ZrO2 in the polar orthorhombic Pca2_1 phase, clamped to the polar phase's (011) plane at +3% biaxial strain, in its own lowest orientation | r²SCAN+rVV10 | effective coordination number around Zr: 6.4 | average length of bonds to Zr: 2.154 angstrom | effective coordination number around O: 3.3 | average length of bonds to O: 2.154 angstrom